Within r2SCAN ΔSCF on r2SCAN+rVV10 geometries, a C atom (bonded to 2 H, O and C) of intact adsorbed EtOH on dried amorphous SiO2, with strained, exposed Si and 1.4 free OH per nm² (coverage 0.69 per nm²) (remark: not checked against measurements; one small patch, and a learned potential made the glass; the surface is metastable, as it has a lower form) is found to have a core-level C 1s binding-energy shift (relative to C bonded to 2 H, O and C in gaseous EtOH) of 1.26 eV, an initial-state part of the C 1s shift (relative to C bonded to 2 H, O and C in gaseous EtOH) of 2.14 eV and a final-state (screening) part of the C 1s shift (relative to C bonded to 2 H, O and C in gaseous EtOH) of -0.88 eV.